Calculated properties

Compound, Space group, System, Functional, Remark, RI, Refractive index anisotropy (Δn), observed
Ba3MgSb2O9, P63/mmc, -, HSE06+D3, "of the electrons alone, at long wavelengths", 1.89, 0.0256, -
rock-salt PbTe, Fm-3m, -, HSE06 hybrid DFT, "of the electrons alone, at long wavelengths", 4.66, 0.000, "refractive index 5.5 (at 10600 nm, 298 K)"
cochromite (cobalt(II) chromite), -, lattice parameters and atomic positions from r2SCAN+U, "r2SCAN+U with independent particles and r2SCAN+U's gap, at 589 nm", -, 2.43, 0.000, -
ilmenite-type cobalt titanium trioxide, -, -, PBE0, "of the electrons alone, at long wavelengths", 2.25, 0.171, -
zircon-type yttrium vanadate, -, -, r2SCAN meta-GGA, "of the electrons alone, at long wavelengths", 1.99, 0.189, "refractive index 2.1 (tetragonal, single crystal, average index), size of the birefringence 0.2225 (single crystal, at 633 nm, 298 K)"
ZnY2BaO5, Pnma, r2SCAN-D4 optimized structure, r2SCAN meta-GGA, "of the electrons alone, at long wavelengths", 2.05, 0.0210, -
GaSb (gallium(III) antimonide), -, -, HSE06 hybrid DFT, "of the electrons alone, at long wavelengths", 3.75, 0.000, "refractive index 3.82 (zincblende, 298 K)"
NaCl-type caesium fluoride, -, geometry optimized with r2SCAN, "r2SCAN with spin-orbit coupling, by independent particles and with the shift to HSE06's gap, at 589 nm", -, 1.53, 0.000, "refractive index 1.477 (cubic, single crystal, at 589 nm, 298 K)"
Ta4Ba5O15, P-3m1, -, r2SCAN0, "of the electrons alone, at long wavelengths", 2.00, 0.0974, -
ErFeO3 (erbium ferrite), Pnma, -, DFT (PBEsol), "of the electrons alone, at long wavelengths", 4.01, 0.383, -
Sr5Nb4O15, P-3c1, -, r2SCAN meta-GGA, "of the electrons alone, at long wavelengths", 2.12, 0.139, -
tellurantimony (diantimony tritelluride), -, -, HSEsol, "of the electrons alone, at long wavelengths", 6.13, 1.51, refractive index 9 (trigonal)
cubic dimagnesium stannide, -, geometry optimized with r2SCAN, "r2SCAN with independent particles and G0W0's gap, at 589 nm", -, 6.29, 0.000, "refractive index 4.2 (at 550 nm, approximate value)"
eulytine (bismuth orthosilicate), -, -, HSE06 hybrid DFT, "of the electrons alone, at long wavelengths", 1.92, 0.000, "refractive index 2.05 (eulytine, at 589 nm)"
double perovskite barium yttrium tantalate, Fm-3m, -, DFT (PBEsol), "of the electrons alone, at long wavelengths", 2.16, 0.000, -
3C-SiC, F-43m, on the r2SCAN structure, "r2SCAN with independent particles and r2SCAN's gap, at long wavelengths", -, 2.56, 0.000, "refractive index 2.65 (cubic, at 589 nm); SiC (hexagonal (synthetic moissanite), P63mc): size of the birefringence 0.043 (single crystal, at 589 nm)"
Ga2BaSi2O8, C2/c, -, r2SCAN0, "of the electrons alone, at long wavelengths", 1.59, 0.0154, -
SrGeO3 (strontium metagermanate), Pm-3m, -, r2SCAN meta-GGA, "of the electrons alone, at long wavelengths", 2.07, 0.000, -
rutile SnO2, P42/mnm, on the r2SCAN structure, HSE06 hybrid DFT, "on the structure from r²SCAN, of the electrons alone, at long wavelengths", 1.98, 0.0937, "refractive index 1.9968 (cassiterite, at 589 nm, anisotropic crystal), size of the birefringence 0.097 (cassiterite (rutile), at 589 nm)"
BaTi5O11 (barium pentatitanate), P2_1/c, -, HSEsol, "of the electrons alone, at long wavelengths", 2.22, 0.0619, -
columbite-type magnesium metaniobate, -, -, revPBE+D3, "of the electrons alone, at long wavelengths", 2.21, 0.221, -
bismutocolumbite (bismuth orthoniobate), -, -, r2SCANh, "of the electrons alone, at long wavelengths", 2.28, 0.0654, -
BaMgF4 (barium magnesium tetrafluoride), Cmc2_1, -, r2SCANh, "of the electrons alone, at long wavelengths", 1.48, 0.0273, "refractive index 1.4436 (single crystal, least principal value)"
ZnTe, F-43m, on the r2SCAN+rVV10 structure, r2SCAN meta-GGA, "of the electrons alone, at long wavelengths", 2.80, 0.000, "refractive index 2.71 (at 2060 nm, 298 K)"
rock-salt KBr, Fm-3m, -, DFT (PBEsol), "of the electrons alone, at long wavelengths", 1.62, 0.000, "refractive index 1.5898 (at 404.656 nm, 295.15 K)"
γ'-MoBi2O6, -, -, r2SCAN meta-GGA, "of the electrons alone, at long wavelengths", 2.25, 0.0254, -
CoNb2O6 (cobalt(II) niobate), Pbcn, -, HSEsol, "of the electrons alone, at long wavelengths", 2.24, 0.116, -
barite-type strontium sulphate, -, geometry optimized with r2SCAN, "r2SCAN with independent particles and G0W0's gap, at long wavelengths", -, 1.60, 0.0177, "refractive index 1.622 (celestine), size of the birefringence 0.009 (celestine, at 589 nm, gamma minus alpha)"
orthorhombic germanium(II) selenide, -, -, PBE0, "of the electrons alone, at long wavelengths", 3.35, 0.344, refractive index 4.25 (at 589 nm)
B2 caesium chloride, -, -, RPBE, "of the electrons alone, at long wavelengths", 1.58, 0.000, "refractive index 1.64 (cubic, single crystal, at 589 nm, 298 K)"
ZnO (zinc monoxide), -, r2SCAN-D4 optimized structure, r2SCAN meta-GGA, "of the electrons alone, at long wavelengths", 2.09, 0.0143, "refractive index 2 (visible), size of the birefringence 0.016 (hexagonal, at 589 nm)"
K2Mo3O10 (dipotassium trimolybdate), C2/c, -, DFT-LDA, "of the electrons alone, at long wavelengths", 1.89, 0.0991, -